Computed values

crystal & space group & system & theory & remark & initial-state chemical shift of the silicon 2p binding energy for one atom 2.6 Å from the centre of the defect, referenced to the perfect lattice [eV] & Si 2p binding-energy shift from the defect-free crystal in the initial-state approximation (average of 2 atoms 2.9 Å from the defect center) [eV] & Si 2p binding-energy shift from the defect-free crystal in the initial-state approximation (average of 2 atoms 3.7 Å from the defect center) [eV] & Si 2p binding-energy shift from the defect-free crystal in the initial-state approximation (average of 2 atoms 3.8 Å from the defect center) [eV] \\
\hline
4H-carborundum & P6$_{3}$mc, No. 186 & C$_\text{i}$-Ga$_\text{Si}$ complex, 4H polytype, charge +1, on the Si site with 4 C at 1.89 to 1.90 Å and the C site with 4 Si at 1.89 Å & DFT (r2SCAN) & such values missed their lab check; the frozen core may make Si's shifts 10 to 20% too large & 0.67 & 0.83 & 0.18 & 0.17 \\